{"compound": "the reaction Al(CH3)2ClF* → Al(CH3)2Cl* + F* on Al-terminated D023-ZrAl3(110)", "method": "r²SCAN+rVV10//rev-vdW-DF2", "remark": "this method puts whole depositions too far uphill", "reaction energy for separately adsorbed reactants and products [eV]": 0.07}
{"compound": "Si0.5Ge0.5(100)-(2×1), with one H on each dimer atom", "system": "etch step (*Si)2(*SiH)GeH → the surface without it + GeH2(g) (GeH2 leaving, with its neighbour's H), at the Ge that starts bonded to H at 1.54, Si at 2.40, Si at 2.41 and Si at 2.44 Å, whose 2.41 Å bond breaks, whose 2.40 Å bond breaks, whose 2.44 Å bond breaks, 1.22 nm² cell", "method": "rev-vdW-DF2//r²SCAN+rVV10", "remark": "r2SCAN+rVV10 missed its lab check on desorption; for the first to leave a perfect terrace; one random arrangement of the alloy; other bonds change too", "energy change on reaction to the separated products [eV]": 4.95}
{"compound": "TiSi2(131) surface step CH3O(ad) → CH3(ad) + O(ad) (Strukturbericht C54, Si/Ti-terminated, cell edges a < b < c)", "method": "RPBE//rev-vdW-DF2", "remark": "not checked against measurements", "reaction energy for separately adsorbed reactants and products [eV]": -0.82}
{"compound": "reaction Cu(CH3NC(CH2)NCH3)* → Cu* + CH3NC(CH2)NCH3* on Al/Cu-terminated θ-CuAl2(101)", "method": "r²SCAN+rVV10//rev-vdW-DF2", "remark": "this method puts whole depositions too far uphill", "reaction energy for separately adsorbed reactants and products [eV]": 0.08}